DFT results

Within GGA-PBEsol, Na₂FeBr₄ in No. 65 (ferromagnetic alignment) is found to have a calculated band gap of 0.00 eV.
Within HSE, tetragonal scheelite BiVO4 in I41/a is found to have a calculated band gap of 3.41 eV.
GeSb₄S₇ in No. 164 was studied in r2SCAN+rVV10, where its volume equals 23.5 Å³ per atom.
Within HSE, CuAgCdGeSe2Te2 in P1 (+2% uniaxial strain along [010], other dimensions held) is found to have a calculated band gap of 0.60 eV.
Within DFT-LDA, Sc2Zr3Co2 in C2/m is found to have a density of states within about 0.2 eV of the Fermi level of 1.176 states/eV per atom.
Au₄Pd₄Ge in No. 139 was studied in MACE-MPA-0 (machine-learned potential), where its lowest optical phonon at the zone centre (negative if imaginary) equals 61.64 cm⁻¹.
Within r2SCAN+rVV10, MnPdP in No. 129 is found to have a density of states within about 0.2 eV of the Fermi level of 0.302 states/eV per atom, a spin polarisation near the Fermi level of 80.43 % and a largest spin moment on one atom of 4.036 μB.
Within MACE-MPA-0 (machine-learned potential), MnGe₃S₄ in No. 47 (remark: not the ground state) is found to have a formation energy of -0.28 eV per atom.
HfZr₂Pt₄Bi₄ in No. 121 was studied in HSE, where its calculated band gap equals 0.60 eV.
Within LAK, LaPt₂Pb₂ in No. 129 is found to have a density of states within about 0.2 eV of the Fermi level of 0.554 states/eV per atom.
Within GGA-PBEsol, Ca₄Mg₂As₂BiSb in No. 8 is found to have a calculated band gap of 0.85 eV.
Within vdW-DF2, Cr₂TaMoC₄ in No. 10 (remark: doubtful: it includes the strain energy of another functional's geometry) is found to have a formation energy of -0.01 eV per atom.
K₂SF₂Cl₄ in No. 139 (in the K₂SeF₂Cl₄ lattice) was studied in r²SCAN, where its hole mass (harmonic mean over directions) equals 1.716 m_e.
Within r²SCAN, Sn₆GeSi₅ in No. 156 (ε_biax = +0.75% in the (11-20) plane) is found to have a volume of 27.7 Å³ per atom.
SiAsS3 in C2/m was studied in B3PW91, where its calculated band gap equals 2.81 eV.
MoPt₂ in No. 71 (ε_biax = -2% in the (010) plane) was studied in r²SCAN, where its longest distance from Mo to its first shell of neighbours equals 2.773 Å and its strain normal to the (010) plane equals 2.000 %.
In2ZrCl6 in P-31m was studied in rev-vdW-DF2, where its hole mass (harmonic mean over directions) equals 0.605 m_e, its elastic constant C11 equals 24.66 GPa, its elastic constant C12 equals 21.24 GPa, its elastic constant C13 equals 2.59 GPa and its elastic constant C33 equals 16.27 GPa.
Within GGA-PBEsol, CrIr₂Zn in No. 123 is found to have a lattice constant a of 2.718 Å, a lattice constant c of 7.124 Å, a density of 15.83 g/cm³ and a mean distance to the nearest neighbour of 2.589 Å.
PdAg in No. 59 was studied in GGA-PBEsol (remark: doubtful: the average over energy may be far from the value at the Fermi level itself, and can even change the other way), where its density of states within about 0.2 eV of the Fermi level equals 0.664 states/eV per atom.
Hg₄ZnSeTe₄ in No. 119 (+2% (001) biaxial strain, out-of-plane dimension fixed) was studied in PET-OMAD-S (machine-learned potential), where its energy relative to the unstrained cell equals 7.069 meV/atom and its mean in-plane stress, positive in tension equals 1.688 GPa.
CuAs₂O₆ in No. 2 was studied in PBEsol+D3(BJ), where its net magnetic moment equals 0.11 μB per atom.
AgH₄C₂N₃Se₂ in No. 14 was studied in HSE06+D3(BJ), where its calculated smallest direct gap equals 3.118 eV.
Within GGA-PBEsol, Be4FeSn in F-43m is found to have a formation energy of -0.03 eV per atom.
Within r2SCAN+D3(BJ), GeTeS4 in P2/m (on the lattice of SnTeS4) is found to have a mean distance to the nearest neighbour of 2.493 Å and a mean distance from the Ge site to its 6 nearest neighbours of 2.473 Å.